DFT results

quartz (silicon(IV) oxide) in P3_221, complex of a carbon substitutional on oxygen and a carbon substitutional on silicon, charge state +2, C1 symmetry by HSE06 at r2SCAN's lattice -> mean distance from C to 2 O neighbours (for one of the defect's two C) 1.250 Å, bond length C-O (the shortest at the defect) 1.242 Å
α-Al2O3 in R-3c, C on Al's site next to Ca on Al's site, charge 0, C1 symmetry by HSE06 at r2SCAN's lattice -> mean distance from C to 2 O neighbours (for the defect's C) 1.264 Å
m-hafnium(IV) oxide, carbon interstitial defect, charge state +2, C1 symmetry by DFT-r2SCAN -> mean distance from C to 2 O neighbours (for the defect's C) 1.321 Å, net spin moment 0 μB
ordered Hf0.5Zr0.5O2 in Pc, complex of a carbon substitutional on oxygen and a silicon substitutional on hafnium, polar orthorhombic phase, alternating Hf and Zr (001) planes, +4 charge state, 4-fold coordinated O site, C1 symmetry by PBEsol at r2SCAN's lattice -> mean distance from C to 2 O neighbours (for the defect's C) 1.284 Å, mean distance from Si to 2 O neighbours (for the defect's Si) 1.678 Å
monoclinic zirconium(IV) oxide in P2_1/c, complex of a carbon substitutional on oxygen and a silicon substitutional on zirconium, charge state +4, 3-fold coordinated O site, C1 symmetry by PBEsol at r2SCAN's lattice -> mean distance from C to 2 O neighbours (for the defect's C) 1.281 Å, mean distance from Si to 2 O neighbours (for the defect's Si) 1.734 Å